## an extra Ti atom in amorphous LaAlO3, charge +2, mean over cells' lowest sites
r²SCAN results
remark: this method missed its lab check; a learned potential made the glass
d_NN of Ti: 1.92 angstrom

## single interstitial Ti atom in a-Al₂O₃, net charge +2, mean of per-cell minimum-energy sites
r²SCAN results
remark: this method missed its lab check; a learned potential made the glass
d_NN of Ti: 2.09 angstrom

## interstitial Ti in a-SiCN:H with 39 at.% H, net charge +1, mean of per-cell minimum-energy sites
r²SCAN results
remark: this method missed its lab check; the glass is a bond-switching model
d_NN of Ti: 1.85 angstrom

## InP (indium phosphide) in F4̄3m, titanium on the indium sublattice at the P-core 30° Shockley partial dislocation, Burgers vector 1/6⟨112⟩, line along ⟨110⟩, glide plane (111), core structure: glide set, with its core atoms paired along the line, one defect per 16.7 Å of line
r²SCAN results
nearest-neighbour distance of Ti in the bulk, charge state 0: 2.46 angstrom
net charge on the titanium atom from Löwdin population analysis, for the bulk defect with total charge 0: 0.94 e
Hirshfeld magnetic moment of Ti in the bulk in charge state 0: 0.85 μB
ΔV_rel (bulk, q = 0): -6.0 Å3